Na9NTe3 (Pm-3m, #221) / PET-OMat-S (machine-learned potential) / ΔH_f -0.58 eV per atom
Ga5In3N5As3 (Pm) / PBEsol / ΔH_f 0.14 eV per atom
La2NiPtGa4Al8 (I4/mmm, #139) / PBEsol / ΔH_f -0.64 eV per atom
Mg2HgZn2Te5 (I-4m2) / AM05 / ΔH_f -0.44 eV per atom
CsRbPdC2 (P3m1, #156) / LDA / ΔH_f 0.06 eV per atom
NbW2Al5 (P4/mmm, #123) / PET-MAD-S 1.6 (machine-learned potential) / ΔH_f -0.11 eV per atom
Zn2In3AlO8 (R-3m, #166) / SevenNet-l3i5+D3(BJ) (machine-learned potential) / ΔH_f -1.81 eV per atom
Ir2PtNi (Pmm2) / RPA@r2SCAN / ΔH_f -0.02 eV per atom
V2Sn3Se10 (C2/m, #12) / HSE06+D3(BJ) (remark: doubtful: it includes the strain energy of another functional's geometry) / ΔH_f -0.53 eV per atom
GeC (P-4m2, #115) / RPA@r2SCAN / ΔH_f 1.00 eV per atom
CdHg2ZnTe4 (R3m) / TM (remark: doubtful: it includes the strain energy of another functional's geometry) / ΔH_f -0.18 eV per atom
CsTaCl6 (R-3, #148) / PBEsol / ΔH_f -1.63 eV per atom [measured: CsTaCl6 (phase not stated): formation enthalpy = -1410 kJ/mol (single crystal, 298 K)]